Computed values

| Compound | Space group | Case | Theory | Result | expt. |
|---|---|---|---|---|---|
| GaSiSe | R-3m | temperature: 300 | Boltzmann equation in PET-MAD, on a structure that the potential relaxed and DFT didn't | mean LTC at 300 K (phonon Boltzmann equation, machine-learned force field) 31.08 W/mK; κL,avg (300 K, isotopically pure, BTE, MLIP) 33.77 W/mK; mode-averaged relative phonon linewidth ⟨Γ/ω⟩ (MLFF + BTE, 300 K) 0.60 %; wave-like tunneling fraction of κL at 300 K from the Boltzmann transport equation with a machine learning potential 0.18 %; relative contribution of four-phonon processes to the scattering of heat-carrying modes at 300 K, from the Boltzmann transport equation with a machine-learned potential 9.5 %; MFP below which phonons contribute 50% of κ_lat at 300 K (ML potential, BTE) 234.1 nm | - |
| BaSnO3 (barium stannate) | Pm-3m | temperature: 300 | Boltzmann equation in PET-MAD, on a structure that the potential relaxed and DFT didn't | mean LTC at 300 K (phonon Boltzmann equation, machine-learned force field) 8.98 W/mK; lattice contribution to the thermal conductivity at 300 K, maximum over all directions (Boltzmann transport, machine-learnt potential) 8.98 W/mK; lattice thermal conductivity along the least conductive direction at 300 K (BTE, machine-learned potential) 8.98 W/mK; κL,max/κL,min at 300 K (MLIP, BTE) 1.00; κL,avg (300 K, isotopically pure, BTE, MLIP) 9.08 W/mK; mode-averaged relative phonon linewidth ⟨Γ/ω⟩ (MLFF + BTE, 300 K) 2.11 % | thermal conductivity = 9.7 W/(m K) (ceramic, 298 K, 95% dense, laser flash) |
| RbBaCuO2 | Cmce | temperature: 300 | Boltzmann equation in PET-MAD, on a structure that the potential relaxed and DFT didn't | mean LTC at 300 K (phonon Boltzmann equation, machine-learned force field) 1.86 W/mK; lattice contribution to the thermal conductivity at 300 K, maximum over all directions (Boltzmann transport, machine-learnt potential) 2.01 W/mK; lattice thermal conductivity along the least conductive direction at 300 K (BTE, machine-learned potential) 1.59 W/mK; κL,max/κL,min at 300 K (MLIP, BTE) 1.26; κL,avg (300 K, isotopically pure, BTE, MLIP) 1.87 W/mK; mode-averaged relative phonon linewidth ⟨Γ/ω⟩ (MLFF + BTE, 300 K) 5.08 % | - |
| CuIrO2 | P63/mmc | temperature: 300, grain: 50 | Boltzmann equation in PET-MAD, on a structure that the potential relaxed and DFT didn't | mean LTC at 300 K (phonon Boltzmann equation, machine-learned force field) 22.74 W/mK; lattice contribution to the thermal conductivity at 300 K, maximum over all directions (Boltzmann transport, machine-learnt potential) 24.41 W/mK; lattice thermal conductivity along the least conductive direction at 300 K (BTE, machine-learned potential) 19.40 W/mK; κL,max/κL,min at 300 K (MLIP, BTE) 1.26; κL,avg (300 K, isotopically pure, BTE, MLIP) 23.29 W/mK; mode-averaged relative phonon linewidth ⟨Γ/ω⟩ (MLFF + BTE, 300 K) 1.93 % | - |